DFT results

Crystal	Symmetry	System	Theory	Remark	Substitution energy [eV]
MgHfPd2	Fm-3m	Ti substituting for Hf, 1 in 8	r²SCAN	-	0.40
trigonal Ga4CoRuSc3	P3, trigonal	point defect Al_Ga (4-fold site), sublattice concentration 1/12	r2SCAN+rVV10	-	0.07
ScAg2In4	P4/mmm	Ga substituting for In, 1 in 16	HSE	doubtful: it includes the strain energy of another functional's geometry	0.08
trigonal GaCrTaC	P-3m1, trigonal	point defect Se_C (next to 6 Cr), sublattice concentration 1/8	HSE	-	2.52
D019 SnTi3	-	point defect Bi_Sn, sublattice concentration 1/6	LDA	doubtful: it includes the strain energy of another functional's geometry	0.79
tetragonal MnMoV2	P4/mmm, tetragonal	point defect Re_Mn, sublattice concentration 1/8	SOGGA	doubtful: it includes the strain energy of another functional's geometry	-0.33
orthorhombic Mg2Si (magnesium silicide)	Pnma, orthorhombic	point defect Sn_Si, sublattice concentration 1/16	MS-PBEl	doubtful: it includes the strain energy of another functional's geometry	-0.10
Tl2ReBr6	C2/m	Te substituting for Br (site 1 of 2), 1 in 24	r²SCAN	not the ground state; doubtful: it includes the strain energy of another functional's geometry	1.88
trigonal ZnCd2Se3	P3m1, trigonal	point defect Ag_Cd (site 2 of 2), sublattice concentration 1/8	HSE	doubtful: it includes the strain energy of another functional's geometry	2.08
LiInSe2	I41/amd	Cl substituting for Se, 1 in 16	WC	doubtful: it includes the strain energy of another functional's geometry	-1.45
tetragonal Cd2GeSiP4	I-4, tetragonal	point defect Se_P, sublattice concentration 1/20	PET-OMat-S (machine-learned potential)	-	0.00
cubic RhMoTaTi	F-43m, cubic	point defect Mn_Mo, sublattice concentration 1/8	r²SCAN	doubtful: a missing or small moment may come from starting with too little spin, or none	0.70
trigonal MoP (molybdenum phosphide)	P3m1, trigonal	point defect Hf_Mo, sublattice concentration 1/18	GGA-PBEsol	-	-0.61
ilmenite-type ZnSiO3	R-3	Bi substituting for Zn, 1 in 8	HSE	doubtful: it includes the strain energy of another functional's geometry	5.90
Mo4Al3	I4/mmm	W substituting for Mo (next to 6 Al and 8 Mo), 1 in 20	r2SCAN+rVV10	-	0.27
trigonal Fr3HCl2	P-3m1, trigonal	point defect Cs_Fr (next to 3 Cl and 3 H), sublattice concentration 1/12	r²SCAN	-	-0.14
rhombohedral Pd3Pt5	R-3m, rhombohedral	point defect Ni_Pd, sublattice concentration 1/12	HSE	doubtful: it includes the strain energy of another functional's geometry	-2.43
orthorhombic Mo5B2P	Fmmm, orthorhombic	point defect Ga_B, sublattice concentration 1/8	HSE	-	2.63
aluminum germanide Al6Ge5	R-3c, rhombohedral	bismuth incorporated on the aluminum sublattice, 1 in 24	LDA	doubtful: it includes the strain energy of another functional's geometry	1.44
C15 Pt2La	-	point defect Au_Pt, sublattice concentration 1/16	HSE	-	1.06
rhombohedral SnSrNa2Cl6	R3, rhombohedral	point defect Zn_Na (site 1 of 2), sublattice concentration 1/8	SevenNet-0 (machine-learned potential)	-	2.09
trigonal BiRu2Ba3O9	P-3m1, trigonal	point defect B_O (next to 1 Ru), sublattice concentration 1/18	WC	doubtful: it includes the strain energy of another functional's geometry	5.38
rhombohedral Y8C3NSe4	R-3m, rhombohedral	point defect Cl_Se (site 1 of 2), sublattice concentration 1/8	r²SCAN	-	0.14
stannite-type ZnCu2GeTe4	-	point defect Ir_Zn, sublattice concentration 1/5	r2SCAN+D3(BJ)	doubtful	1.90